Relaxed structures from a DFT study of interstitial H at the coincidence interface of C54 TiSi2(001) with N-terminated wurtzite AlN(000-1)

They can include metastable forms and reference structures, such as a clean host or a free molecule. Learned potentials proposed many of the starting structures, and made any amorphous part.

A periodic cell (Al36HN36Si54Ti27), relaxed in r2SCAN with the first 30 atoms held:
154
Lattice="9.5153 0 0 4.7153 8.2648 0 1.3035 1.5472 25.1302" pbc="T T T"
N 5.257 5.02 20.749
N 11.582 5.033 20.733
N 3.676 2.253 20.753
N 8.428 5.037 20.828
N 9.986 7.765 20.846
N 6.824 7.767 20.883
N 6.841 2.275 20.965
N 10.032 2.282 20.958
N 13.161 7.754 20.977
Al 5.184 3.232 21.401
Al 11.701 3.245 21.384
Al 13.188 5.826 21.388
Al 6.824 5.908 21.403
Al 10.04 5.924 21.361
Al 8.422 8.72 21.412
Al 8.44 3.239 21.493
Al 11.546 8.679 21.51
Al 14.779 8.69 21.547
Si 3.765 4.089 23.588
Si 6.241 5.48 23.874
Si 10.752 5.456 23.879
Si 8.463 9.466 23.87
Ti 6.246 2.646 23.952
Ti 10.914 2.659 24.007
Si 8.569 3.918 23.984
Ti 8.534 6.824 24.014
Ti 13.298 6.858 23.999
Si 6.066 8.249 24.015
Si 11.073 8.272 23.987
Si 13.356 9.537 24.123
Ti 10.845 3.195 0.839
Si 1.399 0.464 0.948
Si 3.648 1.806 0.889
Ti 6.079 3.205 0.946
Si 3.739 4.594 0.939
Ti 8.428 7.328 0.935
Si 6.102 0.455 0.99
Si 8.45 1.803 0.998
Si 8.497 4.595 0.957
Si 6.017 5.944 0.98
Si 10.793 5.934 0.989
Ti 13.202 7.326 1.087
Si 3.759 0.483 3.066
Si 8.51 0.478 3.14
Si 1.299 1.826 3.063
Si 6.057 1.815 3.091
Ti 3.714 3.189 3.071
Ti 8.461 3.213 3.107
Si 6.116 4.595 3.103
Si 10.884 4.558 3.066
Si 3.669 5.899 3.134
Si 8.416 5.952 3.096
Ti 6.062 7.343 3.103
Ti 10.834 7.325 3.111
Ti 2.539 1.153 5.215
Ti 7.29 1.162 5.221
Si 9.705 2.526 5.224
Si 4.947 2.562 5.21
Si 2.486 3.865 5.216
Si 7.25 3.899 5.237
Ti 4.901 5.273 5.245
Ti 9.657 5.264 5.207
Si 7.302 6.676 5.231
Si 12.057 6.659 5.221
Si 4.857 8.022 5.244
Si 9.6 8.022 5.202
Ti 4.878 1.161 7.322
Ti 12.099 5.271 7.349
Si 9.658 6.668 7.319
Si 12.03 8.024 7.314
Ti 9.697 1.138 7.394
Si 7.299 2.534 7.363
Si 2.602 2.563 7.376
Si 4.848 3.845 7.377
Si 9.668 3.9 7.359
Ti 7.275 5.295 7.385
Si 4.937 6.69 7.374
Si 7.242 8.024 7.373
Si 10.856 5.936 9.346
Si 10.82 8.762 9.31
Si 8.375 1.791 9.471
Ti 10.806 3.061 9.546
Ti 6.174 3.328 9.544
Si 8.568 4.618 9.47
Ti 8.466 7.31 9.543
Ti 13.208 7.383 9.532
Si 3.698 1.797 9.594
Si 3.895 4.715 9.636
Si 6.061 6.066 9.552
Si 6.088 8.597 9.582
H 2.508 2.775 10.92
Ti 11.755 8.791 11.536
Si 9.61 0.821 11.585
Ti 8.457 3.199 11.578
Si 7.291 5.559 11.565
Ti 9.839 5.8 11.551
Si 12.509 5.92 11.667
Si 9.079 8.67 11.676
Si 5.524 2.561 11.77
Si 11.174 3.74 11.902
N 3.629 5.91 13.426
N 6.781 5.913 13.354
N 5.269 8.692 13.379
N 8.428 8.696 13.422
N 5.231 3.126 13.477
N 2.068 3.201 13.549
N 8.42 3.161 13.647
N 11.64 8.64 13.645
N 9.954 5.957 13.688
Al 5.219 4.991 13.945
Al 6.832 7.751 13.915
Al 3.647 2.242 14.04
Al 8.398 4.994 14.044
Al 13.212 7.75 14.031
Al 6.882 2.196 14.08
Al 9.986 2.234 14.071
Al 11.543 5.073 14.122
Al 10.04 7.767 14.08
N 3.66 2.249 15.928
N 5.24 5 15.869
N 6.82 7.761 15.853
N 13.208 7.751 15.939
N 6.838 2.247 15.977
N 10.023 2.229 15.96
N 8.38 5.006 15.963
N 11.6 5.014 15.993
N 9.989 7.793 15.981
Al 5.264 3.167 16.477
Al 8.421 3.168 16.499
Al 11.591 3.164 16.501
Al 3.68 5.936 16.495
Al 6.818 5.937 16.467
Al 9.971 5.944 16.462
Al 5.251 8.67 16.522
Al 8.392 8.673 16.486
Al 11.597 8.68 16.502
N 5.271 3.174 18.372
N 8.436 3.169 18.426
N 11.591 3.169 18.384
N 9.991 5.943 18.363
N 6.827 5.951 18.364
N 13.189 5.951 18.38
N 8.39 8.678 18.379
N 11.599 8.688 18.433
N 14.752 8.688 18.437
Al 3.676 2.253 18.895
Al 5.256 5.017 18.896
Al 8.418 5.023 18.921
Al 11.585 5.024 18.865
Al 9.991 7.768 18.933
Al 6.85 2.26 18.992
Al 10.024 2.261 19.006
Al 6.821 7.767 18.981
Al 13.173 7.763 19.017

A periodic cell (Al36HN36Si54Ti27), relaxed in r2SCAN with the first 30 atoms held:
154
Lattice="9.5153 0 0 4.7153 8.2648 0 1.3035 1.5472 25.1302" pbc="T T T"
N 5.257 5.02 20.749
N 11.582 5.033 20.733
N 3.676 2.253 20.753
N 8.428 5.037 20.828
N 9.986 7.765 20.846
N 6.824 7.767 20.883
N 6.841 2.275 20.965
N 10.032 2.282 20.958
N 13.161 7.754 20.977
Al 5.184 3.232 21.401
Al 11.701 3.245 21.384
Al 13.188 5.826 21.388
Al 6.824 5.908 21.403
Al 10.04 5.924 21.361
Al 8.422 8.72 21.412
Al 8.44 3.239 21.493
Al 11.546 8.679 21.51
Al 14.779 8.69 21.547
Si 3.765 4.089 23.588
Si 6.241 5.48 23.874
Si 10.752 5.456 23.879
Si 8.463 9.466 23.87
Ti 6.246 2.646 23.952
Ti 10.914 2.659 24.007
Si 8.569 3.918 23.984
Ti 8.534 6.824 24.014
Ti 13.298 6.858 23.999
Si 6.066 8.249 24.015
Si 11.073 8.272 23.987
Si 13.356 9.537 24.123
Ti 10.826 3.172 0.84
Si 3.629 1.783 0.886
Ti 6.06 3.18 0.947
Si 3.719 4.571 0.941
Ti 8.41 7.304 0.936
Si 1.381 0.441 0.952
Si 6.085 0.432 0.993
Si 8.431 1.778 0.998
Si 8.478 4.571 0.959
Si 5.998 5.92 0.979
Si 10.776 5.912 0.986
Ti 13.184 7.302 1.087
Si 3.722 0.456 3.069
Si 8.47 0.451 3.144
Si 1.261 1.798 3.063
Si 6.017 1.787 3.096
Ti 3.678 3.161 3.071
Ti 8.422 3.186 3.109
Si 10.845 4.531 3.063
Si 6.077 4.567 3.105
Si 3.631 5.872 3.134
Si 8.377 5.926 3.093
Ti 6.022 7.315 3.104
Ti 10.792 7.297 3.111
Ti 2.485 1.107 5.217
Ti 7.237 1.118 5.23
Si 4.894 2.517 5.224
Si 9.649 2.479 5.226
Si 2.433 3.819 5.206
Si 7.193 3.852 5.237
Ti 4.847 5.226 5.247
Ti 9.605 5.218 5.2
Si 7.246 6.626 5.231
Si 12.004 6.618 5.222
Si 4.801 7.972 5.245
Si 9.547 7.981 5.203
Ti 4.791 1.106 7.339
Ti 12.017 5.215 7.337
Si 9.579 6.618 7.303
Si 11.95 7.976 7.332
Ti 9.613 1.09 7.389
Si 2.53 2.532 7.37
Si 7.222 2.485 7.372
Si 4.774 3.808 7.392
Si 9.593 3.847 7.354
Ti 7.19 5.247 7.392
Si 4.844 6.633 7.383
Si 7.149 7.965 7.363
Si 10.782 5.897 9.319
Si 10.735 8.719 9.341
Si 8.317 1.762 9.472
Si 8.518 4.595 9.466
Ti 8.389 7.265 9.523
Si 3.47 1.652 9.614
Ti 10.712 3.073 9.553
Ti 6.095 3.344 9.558
Si 3.678 4.599 9.634
Si 5.997 6.057 9.566
Ti 13.135 7.342 9.554
Si 6.025 8.583 9.569
H 4.853 3.615 10.897
Ti 9.846 5.861 11.547
Ti 11.762 8.84 11.543
Si 9.602 0.819 11.576
Ti 8.409 3.168 11.575
Si 7.289 5.562 11.565
Si 12.535 5.987 11.692
Si 9.091 8.701 11.665
Si 11.396 3.791 11.769
Si 5.629 2.56 11.873
N 3.659 5.946 13.437
N 6.805 5.931 13.362
N 5.298 8.717 13.365
N 8.451 8.72 13.422
N 2.127 3.236 13.488
N 5.279 3.153 13.522
N 8.478 3.181 13.637
N 9.973 5.973 13.67
N 11.666 8.662 13.663
Al 6.858 7.773 13.911
Al 3.675 2.265 14.039
Al 10.051 2.266 14.042
Al 5.246 5.022 13.966
Al 8.422 5.012 14.041
Al 13.241 7.781 14.039
Al 6.946 2.214 14.109
Al 11.563 5.08 14.093
Al 10.063 7.786 14.072
N 6.841 7.776 15.85
N 10.06 2.248 15.941
N 3.685 2.265 15.927
N 5.26 5.019 15.881
N 13.233 7.77 15.944
N 6.872 2.264 15.992
N 8.402 5.02 15.96
N 11.618 5.027 15.975
N 10.009 7.805 15.977
Al 2.102 3.183 16.499
Al 5.288 3.181 16.478
Al 8.456 3.184 16.501
Al 3.695 5.951 16.492
Al 6.84 5.953 16.469
Al 9.993 5.957 16.458
Al 5.276 8.69 16.518
Al 8.413 8.686 16.483
Al 11.617 8.691 16.503
N 5.284 3.182 18.372
N 8.455 3.177 18.426
N 11.606 3.179 18.382
N 6.84 5.96 18.365
N 10.004 5.951 18.36
N 13.198 5.96 18.378
N 8.403 8.686 18.377
N 11.61 8.695 18.434
N 14.765 8.7 18.434
Al 3.688 2.26 18.894
Al 5.266 5.024 18.894
Al 8.431 5.03 18.922
Al 11.595 5.032 18.867
Al 10.002 7.774 18.933
Al 6.863 2.268 18.99
Al 10.039 2.269 19.008
Al 6.833 7.775 18.981
Al 13.184 7.771 19.015

A periodic cell (Al36HN36Si54Ti27), relaxed in r2SCAN with the first 30 atoms held:
154
Lattice="9.5153 0 0 4.7153 8.2648 0 1.3035 1.5472 25.1302" pbc="T T T"
N 5.257 5.02 20.749
N 11.582 5.033 20.733
N 3.676 2.253 20.753
N 8.428 5.037 20.828
N 9.986 7.765 20.846
N 6.824 7.767 20.883
N 6.841 2.275 20.965
N 10.032 2.282 20.958
N 13.161 7.754 20.977
Al 5.184 3.232 21.401
Al 11.701 3.245 21.384
Al 13.188 5.826 21.388
Al 6.824 5.908 21.403
Al 10.04 5.924 21.361
Al 8.422 8.72 21.412
Al 8.44 3.239 21.493
Al 11.546 8.679 21.51
Al 14.779 8.69 21.547
Si 3.765 4.089 23.588
Si 6.241 5.48 23.874
Si 10.752 5.456 23.879
Si 8.463 9.466 23.87
Ti 6.246 2.646 23.952
Ti 10.914 2.659 24.007
Si 8.569 3.918 23.984
Ti 8.534 6.824 24.014
Ti 13.298 6.858 23.999
Si 6.066 8.249 24.015
Si 11.073 8.272 23.987
Si 13.356 9.537 24.123
Ti 10.832 3.177 0.841
Si 3.636 1.787 0.891
Ti 6.066 3.185 0.948
Si 3.725 4.574 0.943
Ti 8.415 7.31 0.937
Si 1.388 0.446 0.952
Si 6.09 0.436 0.995
Si 8.437 1.782 0.999
Si 8.485 4.576 0.959
Si 6.006 5.925 0.98
Si 10.781 5.917 0.99
Ti 13.19 7.306 1.089
Si 3.737 0.46 3.073
Si 8.487 0.456 3.144
Si 1.276 1.803 3.066
Si 6.032 1.793 3.097
Ti 3.692 3.167 3.077
Ti 8.439 3.191 3.109
Si 10.861 4.535 3.069
Si 6.092 4.57 3.106
Si 3.647 5.877 3.138
Si 8.393 5.93 3.097
Ti 6.038 7.32 3.106
Ti 10.809 7.303 3.118
Ti 2.502 1.112 5.222
Ti 7.258 1.122 5.226
Si 4.909 2.522 5.228
Si 9.668 2.487 5.227
Si 2.453 3.828 5.22
Si 7.218 3.861 5.236
Ti 4.868 5.236 5.248
Ti 9.624 5.228 5.207
Si 7.27 6.638 5.234
Si 12.024 6.62 5.235
Si 4.821 7.978 5.249
Si 9.563 7.986 5.214
Ti 4.826 1.12 7.349
Si 9.617 6.625 7.322
Si 11.986 7.985 7.327
Ti 9.651 1.095 7.391
Si 2.551 2.529 7.378
Si 7.255 2.486 7.36
Si 4.801 3.812 7.382
Si 9.628 3.858 7.356
Ti 12.054 5.217 7.366
Ti 7.218 5.256 7.39
Si 4.876 6.641 7.392
Si 7.185 7.973 7.375
Si 10.821 5.899 9.348
Si 10.78 8.712 9.334
Si 8.336 1.756 9.47
Ti 10.722 3.059 9.547
Ti 6.132 3.287 9.512
Si 8.531 4.594 9.462
Ti 8.431 7.285 9.545
Si 3.557 1.782 9.637
Si 6.006 6.035 9.574
Ti 13.16 7.335 9.554
Si 6.06 8.575 9.575
Si 3.76 4.494 9.755
H 8.254 6.918 11.416
Ti 9.824 5.791 11.544
Ti 11.758 8.856 11.545
Si 9.607 0.825 11.566
Ti 8.426 3.176 11.571
Si 7.206 5.463 11.581
Si 12.537 5.948 11.689
Si 9.137 8.83 11.654
Si 5.601 2.69 11.809
Si 11.385 3.761 11.778
N 3.637 5.944 13.441
N 6.782 5.926 13.352
N 5.286 8.713 13.363
N 8.45 8.728 13.389
N 2.112 3.228 13.498
N 5.261 3.174 13.516
N 8.464 3.176 13.638
N 11.65 8.657 13.645
N 9.949 5.979 13.657
Al 6.85 7.777 13.899
Al 3.67 2.271 14.033
Al 10.035 2.26 14.044
Al 5.221 5.027 13.976
Al 8.407 5.006 14.043
Al 13.226 7.78 14.033
Al 6.916 2.217 14.08
Al 11.54 5.08 14.087
Al 10.047 7.788 14.068
N 6.836 7.777 15.839
N 10.049 2.246 15.941
N 3.677 2.264 15.922
N 5.249 5.024 15.886
N 13.221 7.772 15.938
N 6.858 2.263 15.975
N 8.391 5.02 15.958
N 11.604 5.028 15.971
N 9.998 7.805 15.971
Al 2.092 3.182 16.495
Al 5.28 3.182 16.474
Al 8.442 3.18 16.493
Al 3.681 5.953 16.491
Al 6.831 5.955 16.469
Al 9.982 5.958 16.459
Al 5.268 8.688 16.514
Al 8.405 8.688 16.482
Al 11.607 8.695 16.498
N 5.279 3.182 18.37
N 8.447 3.176 18.421
N 11.601 3.179 18.379
N 6.835 5.961 18.364
N 9.998 5.951 18.36
N 13.191 5.96 18.377
N 8.398 8.686 18.375
N 11.604 8.697 18.43
N 14.76 8.698 18.431
Al 3.683 2.261 18.894
Al 5.26 5.025 18.893
Al 8.425 5.029 18.921
Al 11.59 5.032 18.867
Al 9.997 7.775 18.933
Al 6.858 2.268 18.99
Al 10.033 2.269 19.005
Al 6.828 7.775 18.981
Al 13.179 7.772 19.014

A periodic cell (Al36HN36Si54Ti27), relaxed in r2SCAN with the first 30 atoms held:
154
Lattice="9.5153 0 0 4.7153 8.2648 0 1.3035 1.5472 25.1302" pbc="T T T"
N 5.257 5.02 20.749
N 11.582 5.033 20.733
N 3.676 2.253 20.753
N 8.428 5.037 20.828
N 9.986 7.765 20.846
N 6.824 7.767 20.883
N 6.841 2.275 20.965
N 10.032 2.282 20.958
N 13.161 7.754 20.977
Al 5.184 3.232 21.401
Al 11.701 3.245 21.384
Al 13.188 5.826 21.388
Al 6.824 5.908 21.403
Al 10.04 5.924 21.361
Al 8.422 8.72 21.412
Al 8.44 3.239 21.493
Al 11.546 8.679 21.51
Al 14.779 8.69 21.547
Si 3.765 4.089 23.588
Si 6.241 5.48 23.874
Si 10.752 5.456 23.879
Si 8.463 9.466 23.87
Ti 6.246 2.646 23.952
Ti 10.914 2.659 24.007
Si 8.569 3.918 23.984
Ti 8.534 6.824 24.014
Ti 13.298 6.858 23.999
Si 6.066 8.249 24.015
Si 11.073 8.272 23.987
Si 13.356 9.537 24.123
Ti 10.835 3.183 0.84
Si 3.639 1.795 0.889
Ti 6.07 3.192 0.948
Si 3.729 4.582 0.941
Ti 8.419 7.316 0.937
Si 6.094 0.443 0.993
Si 1.39 0.452 0.95
Si 8.44 1.789 0.998
Si 8.488 4.583 0.958
Si 6.008 5.932 0.98
Si 10.785 5.923 0.989
Ti 13.193 7.313 1.087
Si 3.741 0.469 3.07
Si 8.491 0.464 3.142
Si 1.281 1.812 3.063
Si 6.037 1.8 3.095
Ti 3.697 3.174 3.074
Ti 8.442 3.199 3.107
Si 10.865 4.542 3.065
Si 6.097 4.58 3.104
Si 3.651 5.885 3.136
Si 8.396 5.939 3.096
Ti 6.043 7.328 3.104
Ti 10.814 7.311 3.114
Ti 2.511 1.126 5.217
Ti 7.265 1.137 5.226
Si 4.922 2.537 5.221
Si 9.677 2.502 5.221
Si 2.462 3.841 5.214
Si 7.222 3.875 5.236
Ti 4.875 5.25 5.247
Ti 9.632 5.243 5.203
Si 12.033 6.637 5.228
Si 7.275 6.651 5.235
Si 4.827 7.993 5.245
Si 9.573 8.001 5.21
Ti 4.834 1.136 7.344
Si 9.631 3.876 7.35
Si 9.62 6.639 7.315
Si 11.989 7.999 7.328
Ti 9.659 1.111 7.386
Si 2.566 2.541 7.371
Si 7.264 2.505 7.363
Si 4.818 3.825 7.383
Ti 12.063 5.234 7.352
Ti 7.233 5.271 7.391
Si 4.889 6.66 7.386
Si 7.2 7.996 7.371
Si 10.822 5.885 9.333
Si 10.787 8.768 9.33
Si 8.353 1.767 9.469
Ti 10.752 3.047 9.509
Ti 6.159 3.326 9.534
Si 8.548 4.613 9.471
Ti 8.43 7.304 9.529
Ti 13.158 7.342 9.547
Si 6.017 6.056 9.561
Si 6.058 8.59 9.572
Si 3.609 1.817 9.665
Si 3.813 4.585 9.682
Ti 9.83 5.853 11.548
Ti 11.758 8.816 11.546
Si 9.604 0.823 11.568
Ti 8.414 3.186 11.572
Si 7.278 5.567 11.556
Si 12.529 5.942 11.697
Si 9.088 8.688 11.677
Si 5.549 2.589 11.783
Si 11.448 3.727 11.755
H 9.886 4.2 12.131
N 3.648 5.935 13.442
N 6.795 5.923 13.353
N 5.285 8.711 13.363
N 8.444 8.708 13.424
N 5.252 3.143 13.488
N 2.113 3.222 13.49
N 11.652 8.652 13.649
N 8.441 3.166 13.652
N 9.968 5.975 13.693
Al 6.846 7.765 13.909
Al 3.666 2.256 14.039
Al 10.025 2.256 14.047
Al 5.235 5.006 13.954
Al 8.413 5.005 14.046
Al 13.228 7.774 14.037
Al 6.901 2.207 14.085
Al 11.556 5.074 14.104
Al 10.054 7.78 14.085
N 6.831 7.77 15.848
N 10.047 2.242 15.943
N 3.673 2.259 15.926
N 5.252 5.011 15.874
N 13.222 7.765 15.942
N 6.852 2.256 15.98
N 8.391 5.015 15.963
N 11.611 5.019 15.981
N 10 7.803 15.986
Al 2.091 3.175 16.501
Al 5.276 3.176 16.478
Al 8.438 3.176 16.491
Al 3.688 5.945 16.49
Al 6.829 5.947 16.468
Al 9.984 5.952 16.457
Al 5.266 8.684 16.518
Al 8.402 8.682 16.485
Al 11.608 8.69 16.505
N 5.278 3.179 18.372
N 8.446 3.173 18.422
N 11.599 3.175 18.384
N 9.999 5.947 18.36
N 6.834 5.957 18.365
N 13.194 5.957 18.377
N 8.396 8.683 18.378
N 11.605 8.693 18.435
N 14.759 8.696 18.434
Al 3.682 2.257 18.895
Al 5.261 5.021 18.895
Al 8.425 5.027 18.92
Al 11.59 5.029 18.866
Al 9.997 7.771 18.932
Al 6.858 2.265 18.99
Al 10.031 2.267 19.006
Al 6.827 7.772 18.981
Al 13.18 7.769 19.015

A periodic cell (Al36HN36Si54Ti27), relaxed in r2SCAN with the first 30 atoms held:
154
Lattice="9.5153 0 0 4.7153 8.2648 0 1.3035 1.5472 25.1302" pbc="T T T"
N 5.257 5.02 20.749
N 11.582 5.033 20.733
N 3.676 2.253 20.753
N 8.428 5.037 20.828
N 9.986 7.765 20.846
N 6.824 7.767 20.883
N 6.841 2.275 20.965
N 10.032 2.282 20.958
N 13.161 7.754 20.977
Al 5.184 3.232 21.401
Al 11.701 3.245 21.384
Al 13.188 5.826 21.388
Al 6.824 5.908 21.403
Al 10.04 5.924 21.361
Al 8.422 8.72 21.412
Al 8.44 3.239 21.493
Al 11.546 8.679 21.51
Al 14.779 8.69 21.547
Si 3.765 4.089 23.588
Si 6.241 5.48 23.874
Si 10.752 5.456 23.879
Si 8.463 9.466 23.87
Ti 6.246 2.646 23.952
Ti 10.914 2.659 24.007
Si 8.569 3.918 23.984
Ti 8.534 6.824 24.014
Ti 13.298 6.858 23.999
Si 6.066 8.249 24.015
Si 11.073 8.272 23.987
Si 13.356 9.537 24.123
Ti 10.837 3.186 0.841
Si 3.641 1.796 0.891
Ti 6.072 3.195 0.948
Si 3.73 4.584 0.943
Ti 8.421 7.319 0.938
Si 6.096 0.446 0.994
Si 1.392 0.455 0.951
Si 8.442 1.792 0.999
Si 8.49 4.585 0.959
Si 6.01 5.935 0.981
Si 10.786 5.925 0.99
Ti 13.195 7.316 1.089
Si 3.744 0.471 3.072
Si 8.493 0.467 3.145
Si 1.284 1.814 3.065
Si 6.038 1.804 3.098
Ti 3.699 3.178 3.077
Ti 8.445 3.202 3.11
Si 10.869 4.547 3.07
Si 6.099 4.583 3.107
Si 3.653 5.888 3.139
Si 8.4 5.942 3.098
Ti 6.045 7.331 3.105
Ti 10.817 7.314 3.117
Ti 2.516 1.134 5.22
Ti 7.267 1.143 5.228
Si 4.925 2.545 5.227
Si 9.682 2.503 5.223
Si 2.464 3.843 5.225
Si 7.226 3.881 5.241
Ti 9.635 5.247 5.208
Si 12.034 6.639 5.231
Si 7.279 6.658 5.235
Si 4.833 7.999 5.247
Si 9.577 8.007 5.214
Ti 4.879 5.253 5.251
Ti 4.832 1.144 7.345
Si 9.624 6.646 7.322
Si 11.999 8.005 7.325
Ti 9.661 1.115 7.39
Si 7.268 2.51 7.369
Si 2.572 2.55 7.387
Si 4.815 3.83 7.396
Si 9.645 3.869 7.353
Ti 12.072 5.243 7.362
Ti 7.237 5.278 7.398
Si 4.896 6.664 7.383
Si 7.2 8.003 7.375
Si 10.843 5.916 9.347
Si 10.778 8.751 9.324
Si 8.586 4.627 9.446
Si 8.344 1.768 9.473
Ti 8.433 7.305 9.541
Ti 13.183 7.357 9.542
Ti 10.739 3.068 9.552
Ti 6.158 3.309 9.552
Si 6.023 6.09 9.563
Si 6.071 8.608 9.576
Si 3.601 1.818 9.702
Si 3.795 4.582 9.716
H 6.724 4.098 11.33
Ti 11.742 8.78 11.535
Si 9.6 0.834 11.569
Ti 8.432 3.205 11.551
Si 7.332 5.711 11.593
Ti 9.855 5.811 11.557
Si 12.542 5.955 11.691
Si 9.055 8.626 11.695
Si 5.469 2.49 11.755
Si 11.403 3.753 11.78
N 5.245 3.132 13.449
N 3.651 5.936 13.44
N 6.793 5.939 13.358
N 5.277 8.714 13.369
N 8.433 8.693 13.442
N 2.108 3.216 13.501
N 8.437 3.181 13.614
N 9.967 5.956 13.677
N 11.65 8.65 13.65
Al 5.23 4.998 13.941
Al 6.831 7.775 13.932
Al 3.661 2.25 14.035
Al 10.016 2.263 14.036
Al 8.411 5.007 14.045
Al 13.226 7.773 14.037
Al 6.898 2.209 14.066
Al 11.556 5.066 14.093
Al 10.055 7.769 14.08
N 10.039 2.245 15.936
N 3.675 2.256 15.923
N 5.253 5.005 15.862
N 6.825 7.771 15.86
N 13.22 7.764 15.941
N 6.852 2.259 15.965
N 8.39 5.014 15.959
N 11.61 5.018 15.975
N 9.999 7.796 15.979
Al 2.089 3.174 16.494
Al 5.276 3.174 16.475
Al 8.435 3.176 16.494
Al 3.688 5.942 16.485
Al 6.826 5.944 16.468
Al 9.985 5.948 16.459
Al 5.26 8.687 16.519
Al 8.403 8.68 16.484
Al 11.606 8.69 16.497
N 5.278 3.178 18.369
N 8.444 3.172 18.421
N 11.598 3.173 18.379
N 9.998 5.945 18.36
N 6.833 5.955 18.364
N 13.194 5.955 18.373
N 8.397 8.682 18.377
N 11.604 8.694 18.429
N 14.757 8.697 18.434
Al 3.681 2.256 18.894
Al 5.26 5.02 18.895
Al 8.424 5.026 18.921
Al 11.591 5.028 18.865
Al 9.997 7.771 18.932
Al 6.856 2.264 18.992
Al 10.031 2.267 19.007
Al 6.826 7.772 18.98
Al 13.178 7.768 19.013

A periodic cell (Al36HN36Si54Ti27), relaxed in r2SCAN with the first 30 atoms held:
154
Lattice="9.5153 0 0 4.7153 8.2648 0 1.3035 1.5472 25.1302" pbc="T T T"
N 5.257 5.02 20.749
N 11.582 5.033 20.733
N 3.676 2.253 20.753
N 8.428 5.037 20.828
N 9.986 7.765 20.846
N 6.824 7.767 20.883
N 6.841 2.275 20.965
N 10.032 2.282 20.958
N 13.161 7.754 20.977
Al 5.184 3.232 21.401
Al 11.701 3.245 21.384
Al 13.188 5.826 21.388
Al 6.824 5.908 21.403
Al 10.04 5.924 21.361
Al 8.422 8.72 21.412
Al 8.44 3.239 21.493
Al 11.546 8.679 21.51
Al 14.779 8.69 21.547
Si 3.765 4.089 23.588
Si 6.241 5.48 23.874
Si 10.752 5.456 23.879
Si 8.463 9.466 23.87
Ti 6.246 2.646 23.952
Ti 10.914 2.659 24.007
Si 8.569 3.918 23.984
Ti 8.534 6.824 24.014
Ti 13.298 6.858 23.999
Si 6.066 8.249 24.015
Si 11.073 8.272 23.987
Si 13.356 9.537 24.123
Ti 10.836 3.18 0.84
Si 3.64 1.79 0.89
Ti 6.071 3.188 0.946
Si 3.73 4.578 0.94
Ti 8.419 7.312 0.938
Si 1.392 0.449 0.951
Si 6.094 0.44 0.993
Si 8.441 1.786 0.999
Si 8.488 4.579 0.959
Si 6.009 5.928 0.981
Si 10.786 5.919 0.99
Ti 13.194 7.31 1.087
Si 3.749 0.463 3.07
Si 8.497 0.458 3.144
Si 1.286 1.807 3.064
Si 6.042 1.796 3.096
Ti 3.703 3.17 3.075
Ti 8.449 3.194 3.109
Si 10.871 4.539 3.068
Si 6.105 4.574 3.103
Si 3.658 5.881 3.135
Si 8.406 5.933 3.099
Ti 6.05 7.323 3.105
Ti 10.821 7.306 3.114
Ti 2.517 1.118 5.215
Ti 7.27 1.13 5.225
Si 4.926 2.533 5.224
Si 9.684 2.492 5.226
Si 2.469 3.833 5.218
Si 7.227 3.869 5.236
Ti 4.882 5.24 5.241
Ti 9.641 5.234 5.21
Si 7.284 6.643 5.236
Si 12.041 6.627 5.228
Si 4.835 7.983 5.247
Si 9.579 7.989 5.21
Ti 4.842 1.124 7.335
Si 9.631 6.63 7.331
Si 12.009 7.99 7.32
Ti 9.668 1.1 7.392
Si 2.572 2.53 7.371
Si 7.268 2.501 7.366
Si 4.826 3.825 7.391
Si 9.638 3.861 7.361
Ti 12.07 5.224 7.358
Ti 7.244 5.262 7.393
Si 4.903 6.638 7.378
Si 7.209 7.984 7.376
Si 10.797 8.743 9.319
Si 10.855 5.89 9.362
Si 8.349 1.763 9.47
Ti 10.748 3.058 9.545
Ti 6.165 3.316 9.547
Si 8.566 4.614 9.468
Ti 8.45 7.301 9.545
Ti 13.206 7.338 9.519
Si 3.603 1.804 9.619
Si 6.037 6.057 9.559
Si 6.079 8.588 9.578
Si 3.731 4.46 9.685
Ti 11.751 8.802 11.538
Si 9.609 0.832 11.564
Ti 8.445 3.187 11.572
Si 7.28 5.547 11.552
Ti 9.837 5.83 11.577
Si 12.56 5.987 11.676
Si 9.032 8.745 11.664
Si 5.517 2.59 11.779
Si 11.38 3.8 11.778
H 11.243 6.996 11.965
N 6.787 5.926 13.348
N 3.631 5.957 13.43
N 5.277 8.717 13.364
N 8.433 8.715 13.419
N 5.251 3.149 13.488
N 2.108 3.234 13.499
N 8.445 3.176 13.628
N 9.943 5.973 13.694
N 11.635 8.672 13.662
Al 5.221 5.017 13.947
Al 6.835 7.766 13.906
Al 3.659 2.267 14.035
Al 10.027 2.267 14.04
Al 8.395 5.006 14.046
Al 13.217 7.792 14.041
Al 6.899 2.223 14.086
Al 11.54 5.076 14.097
Al 10.038 7.789 14.097
N 6.825 7.775 15.846
N 10.04 2.249 15.939
N 3.669 2.264 15.925
N 5.242 5.019 15.867
N 13.214 7.773 15.943
N 6.85 2.268 15.98
N 8.382 5.017 15.962
N 11.603 5.028 15.977
N 9.992 7.807 15.988
Al 5.271 3.183 16.475
Al 8.435 3.181 16.498
Al 11.602 3.182 16.496
Al 3.68 5.952 16.49
Al 6.821 5.951 16.467
Al 9.976 5.954 16.458
Al 5.261 8.691 16.517
Al 8.394 8.688 16.487
Al 11.602 8.699 16.503
N 5.274 3.183 18.37
N 8.444 3.176 18.425
N 11.596 3.179 18.381
N 9.994 5.95 18.36
N 6.83 5.96 18.363
N 13.19 5.96 18.376
N 8.392 8.686 18.379
N 11.601 8.698 18.433
N 14.756 8.7 18.433
Al 3.679 2.261 18.894
Al 5.257 5.025 18.895
Al 8.421 5.03 18.921
Al 11.587 5.032 18.866
Al 9.994 7.774 18.933
Al 6.854 2.269 18.991
Al 10.03 2.27 19.007
Al 6.823 7.774 18.981
Al 13.176 7.772 19.015
